Calculated properties

formula; space group; case; method; remark; result
beta-gallium sesquioxide; C2/m; O vacancy neighboring a Be dopant on a Ga site, CN(Ga site) = 4 O at 1.84 Å on average, CN(O site) = 3 Ga at 1.91 Å on average, total moment 1 μ_B in the 0 charge state and 0 μ_B in the -1 charge state, using the metastable structure of the -1 charge state; HSE06 + one-dimensional multiphonon theory; "one charge is never the lowest (negative U); the host also self-traps holes; other routes probably dominate; such values missed their lab check badly, and real capture can be far faster"; "hole trapping cross-section at 300 K, direct multiphonon mechanism, trap charge -1 before capture 2.4e-21 cm²; hole trapping cross-section at 150 K, direct multiphonon mechanism, trap charge -1 before capture 9.7e-23 cm²; hole trapping cross-section at 450 K, direct multiphonon mechanism, trap charge -1 before capture 3.6e-20 cm²; direct multiphonon hole capture coefficient at 300 K for the defect in charge state -1 1.4e-14 cm³/s; local Arrhenius activation energy of the cross-section for capturing a hole at charge -1, near 300 K 0.16 eV"
bixbyite In2O3; Ia-3; F on O's site next to a vacancy of In, on the In site with 6 O neighbours at a mean 2.19 Å, net spin 1 μB at charge -1 and 0 μB at charge -2; HSE06 + one-dimensional multiphonon theory; "one charge is never the lowest (negative U); other routes probably dominate; such values missed their lab check badly, and real capture can be far faster"; "direct NMP electron capture cross section, 300 K, charge state -1 7.2e-19 cm²; direct NMP electron capture cross section, 150 K, charge state -1 3.1e-19 cm²; direct NMP electron capture cross section, 450 K, charge state -1 9.6e-19 cm²; direct multiphonon rate coefficient for electron capture at T = 300 K into the defect with initial charge q = -1 1.8e-11 cm³/s; apparent activation energy for thermally activated electron capture, from σ_n(T) near 300 K, capture at charge -1 0.02 eV"
diamond cubic Si; Fd-3m; Pt on Si's site next to interstitial F, net spin 1 μB at charge 0 and 0 μB at charge -1, in a metastable form at charge 0; DD-r2SCAN + one-dimensional multiphonon theory with HSE06 coupling; "from an extrapolated curve; other routes probably dominate; such values missed their lab check badly, and real capture can be far faster"; "direct NMP electron capture cross section, 300 K, charge state 0 1.6e-21 cm²; hole trapping cross-section at 300 K, direct multiphonon mechanism, trap charge -1 before capture 2.2e-18 cm²"
monoclinic zirconium(IV) oxide; -; Ir dopant on a Zr site, overall spin moment 4 μB when the defect charge is +3, 3 μB when it is +2; DD-r2SCAN + one-dimensional multiphonon theory with HSE06 coupling; "the spin is unsure; the host also self-traps holes; from an extrapolated curve; the repulsion is overstated; such values missed their lab check badly, and real capture can be far faster"; hole trapping cross-section at 300 K, direct multiphonon mechanism, trap charge +2 before capture 3.5e-21 cm²
tetragonal SrTiO3; I4/mcm; vacancy of Ti, net spin 1 μB at charge -1 and 0 μB at charge -2, in a metastable form at charge -1; HSE06 + one-dimensional multiphonon theory; "one charge is never the lowest (negative U); depends on the cell's size; may include a distortion of the host itself; such values missed their lab check badly, and real capture can be far faster"; "direct NMP electron capture cross section, 300 K, charge state -1 1.4e-18 cm²; direct NMP electron capture cross section, 150 K, charge state -1 3.9e-19 cm²; direct NMP electron capture cross section, 450 K, charge state -1 3.8e-18 cm²; direct multiphonon rate coefficient for electron capture at T = 300 K into the defect with initial charge q = -1 1.6e-11 cm³/s; apparent activation energy for thermally activated electron capture, from σ_n(T) near 300 K, capture at charge -1 0.06 eV"
zinc-blende gallium monoarsenide; F-43m; Bi dopant on a Ga site, overall spin moment 0 μB when the defect charge is +2, 1 μB when it is +1; DD-r2SCAN + one-dimensional multiphonon theory with HSE06 coupling; "other routes probably dominate; depends on where the coupling is taken; such values missed their lab check badly, and real capture can be far faster"; hole trapping cross-section at 300 K, direct multiphonon mechanism, trap charge +1 before capture 7.7e-19 cm²
α-gallium mononitride; -; N self-interstitial neighboring a Sc dopant on a Ga site, overall spin moment 2 μB when the defect charge is +1, 1 μB when it is 0; DD-r2SCAN + one-dimensional multiphonon theory with HSE06 coupling; "from an extrapolated curve; other routes probably dominate; depends on where the coupling is taken; such values missed their lab check badly, and real capture can be far faster"; direct NMP electron capture cross section, 300 K, charge state +1 9.3e-16 cm²
ordered Hf0.5Zr0.5O2; Pc; O self-interstitial, overall spin moment 1 μB when the defect charge is -1, 0 μB when it is -2; HSE06 + one-dimensional multiphonon theory; "one charge is never the lowest (negative U); the host also self-traps holes; from an extrapolated curve; near or past the s-wave limit, so it only shows fast capture; depends on where the coupling is taken; such values missed their lab check badly, and real capture can be far faster"; "hole trapping cross-section at 300 K, direct multiphonon mechanism, trap charge -2 before capture 7.3e-14 cm²; hole trapping cross-section at 150 K, direct multiphonon mechanism, trap charge -2 before capture 1.3e-13 cm²; hole trapping cross-section at 450 K, direct multiphonon mechanism, trap charge -2 before capture 5.1e-14 cm²; direct multiphonon hole capture coefficient at 300 K for the defect in charge state -2 5.4e-07 cm³/s; local Arrhenius activation energy of the cross-section for capturing a hole at charge -2, near 300 K -0.02 eV"
C-type yttrium sesquioxide; -; vanadium dopant on an Y site, Y site, CN = 6 (O), d_avg = 2.28 Å, M = 1 μB (q = +1), 2 μB (q = 0); DD-r2SCAN + one-dimensional multiphonon theory with HSE06 coupling; "a real capture probably passes through an excited state; the carrier changes its orbital on the way; from an extrapolated curve; other routes probably dominate; depends on where the coupling is taken; such values missed their lab check badly, and real capture can be far faster"; direct NMP electron capture cross section, 300 K, charge state +1 3.7e-22 cm²
zinc-blende InP; F-43m; Pt on In's site, net spin 3 μB at charge 0 and 2 μB at charge -1; r2SCAN + one-dimensional multiphonon theory with HSE06 coupling; "the spin is unsure; from an extrapolated curve; such values missed their lab check badly, and real capture can be far faster"; direct NMP electron capture cross section, 300 K, charge state 0 4.2e-17 cm²
indium gallium zinc oxide; P2/m; Zn vacancy neighboring a Sn dopant on a Ga site, ordered cation arrangement, net magnetization 1 μB (q = +2), 0 μB (q = +1); DD-r2SCAN + one-dimensional multiphonon theory with HSE06 coupling; "one charge is never the lowest (negative U); from an extrapolated curve; such values missed their lab check badly, and real capture can be far faster"; hole trapping cross-section at 300 K, direct multiphonon mechanism, trap charge +1 before capture 1.3e-18 cm²
4H-SiC; P63mc; N on C's site next to a vacancy of C, on the hexagonal site of C and the quasi-cubic site of C, net spin 0 μB at charge +1 and 1 μB at charge 0, in a metastable form at charge 0; r2SCAN + one-dimensional multiphonon theory with HSE06 coupling; "the carrier changes its orbital on the way; other routes probably dominate; such values missed their lab check badly, and real capture can be far faster"; hole trapping cross-section at 300 K, direct multiphonon mechanism, trap charge 0 before capture 1.3e-19 cm²